## InYTe2 [R-3m]
r2SCAN+rVV10 results
density: 5.70 g/cm³
energy above competing phases: 17 meV/atom
cohesive energy: 4.13 eV/atom

## Ta2BaO6 [P-31m]
DFT-r2SCAN results
electronic permittivity: 3.70
lowest optical vibration at Γ: 17 cm⁻¹
highest vibration at Γ, with the longitudinal shift: 773 cm⁻¹

## InHf2(321) surface [I4/mcm]
DFT-r2SCAN results
remark: perhaps lowered by a distortion
surface energy: 1.61 J/m²

## Ba2SiSe4(10-1) surface [P2_1/m]
DFT-r2SCAN results
surface energy: 0.25 J/m²

## Al15TlAs16S48 [Cm]
DFT-HSE06 results
calculated band gap: 1.74 eV

## Hg2MgSe3(010) surface [Cc]
HSE06, as a correction to r2SCAN+rVV10 results
ionisation energy by HSE06: 6.20 eV
electron affinity by HSE06 at the most stable face: 5.15 eV

## WThGe2 [Pnma]
r2SCAN+rVV10 results
volume: 20.2 Å³ per atom

## Zr3O [R32]
DFT-r2SCAN results
formation energy: -1.52 eV per atom

## Ta3Ti2B6 [Cmmm]
DFT-r2SCAN results
formation energy: -0.94 eV per atom

## SnHgAg2Te3S [Cm]
r2SCAN+rVV10 results
bulk modulus: 40 GPa

## Ir17RuLa27(101) surface [P1]
DFT-r2SCAN results
surface energy: 0.77 J/m²

## MoCdTeO6(001) surface [P-42_1m]
r2SCAN+rVV10 results
ionization potential: 8.29 eV